Computed values

compound	symmetry	case	method	remark	result	experimental value
hcp Re	P63/mmc	-	DFT-r2SCAN	doubtful	density of electronic states g(E) within roughly 0.2 eV on either side of the Fermi level 0.802 states/eV per atom	-
Nb5Zr	P2/m	under uniaxial strain of -0.75% in the [010] direction	DFT-r2SCAN	-	density of electronic states g(E) within roughly 0.2 eV on either side of the Fermi level 1.391 states/eV per atom	-
HfTaN2	P-6m2	+1% uniaxial strain along [0001]	DFT-PBE	-	density of electronic states g(E) within roughly 0.2 eV on either side of the Fermi level 0.309 states/eV per atom; mean Fermi velocity ⟨v_F⟩ 4.993 10⁵ m/s; total energy per atom referenced to zero strain 1.663 meV atom⁻¹; σ_uniaxial (tensile > 0) 5.269 GPa	-
HfTi3N4	Cmmm	+1% biaxial strain in the (100) plane	TPSS	-	density of electronic states g(E) within roughly 0.2 eV on either side of the Fermi level 0.421 states/eV per atom	-
Cu2NiCo2	R3m	-	revPBE	-	density of electronic states g(E) within roughly 0.2 eV on either side of the Fermi level 0.742 states/eV per atom; spin polarisation near the Fermi level -54.49 %; highest spin magnetic moment among all atomic sites 1.686 Bohr magnetons	-
CuGeSb2Se5	P3m1	-	DFT-PBE	-	density of electronic states g(E) within roughly 0.2 eV on either side of the Fermi level 0.448 states/eV per atom	-
CdPbTe2	P-6m2	-	DFT (LDA)	-	density of electronic states g(E) within roughly 0.2 eV on either side of the Fermi level 0.291 states/eV per atom	-
Cr3VB3C	Amm2	biaxially strained by +0.8% in the (001) plane	DFT-PBEsol	-	density of electronic states g(E) within roughly 0.2 eV on either side of the Fermi level 0.667 states/eV per atom; total energy per atom referenced to zero strain 1.840 meV atom⁻¹; avg. in-plane stress (+ = tension) 5.051 GPa	-
NbLiNa2O4	P-6m2	-	DFT-PBE	doubtful	density of electronic states g(E) within roughly 0.2 eV on either side of the Fermi level 0.456 states/eV per atom	-
FeB-type TiSi	-	-	vdW-DF-C09	-	density of electronic states g(E) within roughly 0.2 eV on either side of the Fermi level 0.291 states/eV per atom	-
CoNiSi4	P4/mmm	-1.2% biaxial strain in the (001) plane	DFT-PBE	-	density of electronic states g(E) within roughly 0.2 eV on either side of the Fermi level 0.184 states/eV per atom; total energy per atom referenced to zero strain 2.694 meV atom⁻¹; avg. in-plane stress (+ = tension) -2.679 GPa	-
2H-NbSe2	P6_3/mmc	biaxially strained by -1% in the (0001) plane	optB88-vdW	-	density of electronic states g(E) within roughly 0.2 eV on either side of the Fermi level 0.897 states/eV per atom	-
In3Pb5	P3m1	-	DFT-PBE	-	density of electronic states g(E) within roughly 0.2 eV on either side of the Fermi level 0.558 states/eV per atom	-
Pt3SSe5	P3m1	-	DFT (LDA)	-	density of electronic states g(E) within roughly 0.2 eV on either side of the Fermi level 0.231 states/eV per atom	-
Ni2YB2C	I4/mmm	biaxially strained by -1% in the (001) plane	DFT-r2SCAN	-	density of electronic states g(E) within roughly 0.2 eV on either side of the Fermi level 0.491 states/eV per atom	-
ZrCoP2	P4/nmm	-	DFT-r2SCAN	-	density of electronic states g(E) within roughly 0.2 eV on either side of the Fermi level 0.582 states/eV per atom; G_VRH 90.06 GPa; E_Hill 229.5 GPa; elastic constant C11 298.5 GPa; elastic constant C12 101.5 GPa; elastic constant C13 109.3 GPa	-
SnCuAg	I4/mmm	-	DFT-PBE	-	density of electronic states g(E) within roughly 0.2 eV on either side of the Fermi level 0.338 states/eV per atom	-
CoMo2	I4/mcm	-	DFT-PBE	-	density of electronic states g(E) within roughly 0.2 eV on either side of the Fermi level 1.054 states/eV per atom	-
Li2AgSn	F-43m	at 10 GPa	PBEsol+D3(BJ)	-	density of electronic states g(E) within roughly 0.2 eV on either side of the Fermi level 0.218 states/eV per atom; mean Fermi velocity ⟨v_F⟩ 11.32 10⁵ m/s	-
WTiCV	R3m	-	PBE+rVV10L	-	density of electronic states g(E) within roughly 0.2 eV on either side of the Fermi level 0.777 states/eV per atom; mean Fermi velocity ⟨v_F⟩ 2.299 10⁵ m/s	-
RuBi2PbO6	Pmm2	-	DFT-r2SCAN	-	density of electronic states g(E) within roughly 0.2 eV on either side of the Fermi level 0.176 states/eV per atom	-
NbAlPbLaO6	F-43m	+2% (111) biaxial strain, out-of-plane dimension fixed	DFT-r2SCAN	-	density of electronic states g(E) within roughly 0.2 eV on either side of the Fermi level 0.527 states/eV per atom; total energy per atom referenced to zero strain 11.03 meV atom⁻¹; avg. in-plane stress (+ = tension) 6.998 GPa	-
Ti	Fm-3m	biaxially strained by -3% in the (110) plane	DFT (LDA)	-	density of electronic states g(E) within roughly 0.2 eV on either side of the Fermi level 1.693 states/eV per atom; mean Fermi velocity ⟨v_F⟩ 3.505 10⁵ m/s	-
C15 Al2Ca	-	-	DFT-PBEsol	-	density of electronic states g(E) within roughly 0.2 eV on either side of the Fermi level 0.455 states/eV per atom; T_m 1414 K	melting point = 1079 °C (C15)
NiPt2CoSi4	Pm	under uniaxial strain of -3% in the [001] direction	DFT-PBE	-	density of electronic states g(E) within roughly 0.2 eV on either side of the Fermi level 0.273 states/eV per atom; total energy per atom referenced to zero strain 7.927 meV atom⁻¹; σ_uniaxial (tensile > 0) -6.020 GPa	-
Ru2WTi	P4/mmm	-	MS2	-	density of electronic states g(E) within roughly 0.2 eV on either side of the Fermi level 0.652 states/eV per atom; mean Fermi velocity ⟨v_F⟩ 4.786 10⁵ m/s	-
Ta2NbRu3	P4/mmm	-3% biaxial strain in the (001) plane, other dimensions held	DFT-PBE	-	density of electronic states g(E) within roughly 0.2 eV on either side of the Fermi level 0.855 states/eV per atom; total energy per atom referenced to zero strain 51.65 meV atom⁻¹; avg. in-plane stress (+ = tension) -17.70 GPa	-
SnCdAs2	R-3m	-	DFT-r2SCAN	-	density of electronic states g(E) within roughly 0.2 eV on either side of the Fermi level 0.549 states/eV per atom; mean Fermi velocity ⟨v_F⟩ 7.187 10⁵ m/s; G_VRH 30.29 GPa; E_Hill 79.66 GPa; total energy with respect to the I-42d structure 177.2 meV atom⁻¹; isotropic Poisson ratio (VRH) 0.315	SnCdAs2 (I-42d): Young's modulus = 75 GPa
antiperovskite MgCCo3	-	-	DFT-PBE	doubtful	density of electronic states g(E) within roughly 0.2 eV on either side of the Fermi level 0.640 states/eV per atom; spin polarisation near the Fermi level -56.63 %	-
LaNiGa2	Cmmm	at 6 GPa	DFT-r2SCAN	-	density of electronic states g(E) within roughly 0.2 eV on either side of the Fermi level 0.639 states/eV per atom	-
ZrWS2Te2	P-6m2	-	DFT (LDA)	-	density of electronic states g(E) within roughly 0.2 eV on either side of the Fermi level 0.400 states/eV per atom	-
GaCu6Si	Pmm2	-	LDA (VWN)	-	density of electronic states g(E) within roughly 0.2 eV on either side of the Fermi level 0.271 states/eV per atom	-